DFT results

We ran r2SCAN on Ca3Mg4 (I4/mmm) and found that its volume is 30.2 Å³ per atom.